ordered Hf₀.₅Zr₀.₅Fe₂ (P3̄m1)
functional: PBEsol
V/N: 13.7 Å³ per atom